First-principles data

[transition-state theory on ωB97M-V//r²SCAN+rVV10] amorphous HfO2 with 6.7 OH per 100 Å² of surface, reaction O-[C3H9Si]* + ZnEt2 → O-ZnEt* + [C3H9Si]Et (ZnEt2 = diethylzinc) at a full inhibitor layer of (dimethylamino)trimethylsilane (bound by SiMe3(NMe2) + H* → SiC3H9* + C2H7N; 2.5 per nm²), less one molecule per cell,, 1.19 nm² cell, gas at 10 Pa (remark: not checked against measurements; one patch of a glass that a learned potential made; with estimated vibrations): log10 of the forward rate constant from the adsorbed state (s⁻¹) at 250 °C = -7.7
[transition-state theory on rev-vdW-DF2//r²SCAN+rVV10] bare (111) face of copper, reaction Hf(OiPr)4 → C12H27HfO4* + H* (by C-H scission; Hf(OiPr)4 = tetraisopropoxohafnium) at a full inhibitor layer of aniline (bound by aniline → C6H6N* + ½ H2; 5.4 per nm²), less one molecule per cell,, 1.48 nm² cell, gas at 10 Pa (remark: not checked against measurements; with estimated vibrations): log10 of the forward rate constant from the adsorbed state (s⁻¹) at 250 °C = -4.4, log k_b (base 10, backward reaction, s⁻¹) at 250 °C = 8.8, log10 of the reaction probability at 250 °C = -17.7
[transition-state theory on r²SCAN+rVV10] amorphous SiO2 with 4.1 OH per 100 Å² of surface, reaction [C5H13O2Si]* + Ru(PhEt)(Et-chd) → [C5H13O2Si]Ru(PhEt)* + Et-chd (Ru(PhEt)(Et-chd) = (1-ethyl-1,4-cyclohexadiene)(ethylbenzene)ruthenium) at a full inhibitor layer of trimethoxy(propyl)silane (bound by Si(nPr)(OMe)3 + H* → SiC5H13O2* + CH4O; 2.8 per nm²), 1.45 nm² cell, gas at 10 Pa (remark: not checked against measurements; from a constrained structure, not a true saddle; one patch of a glass that a learned potential made; the constraint may raise the top; the slab has a lower form; the true top may be higher; with estimated vibrations): log10 of the forward rate constant from the adsorbed state (s⁻¹) at 250 °C = -17.0
[transition-state theory on optB88-vdW//r²SCAN+rVV10] bare W(110), reaction Hf(NMe2)4 → Hf(NMe2)3* + NMe2* (Hf(NMe2)4 = tetrakis(dimethylamido)hafnium) at a full inhibitor layer of (3-aminopropyl)triethoxysilane (bound by APTES → SiC7H18NO2* + C2H5O*; 1.3 per nm²), 1.48 nm² cell, gas at 10 Pa (remark: not checked against measurements; an unconfirmed saddle; its electronic state is in doubt; the reference layer relaxed to a lower form; with estimated vibrations): log10 of the forward rate constant from the adsorbed state (s⁻¹) at 250 °C = -19.2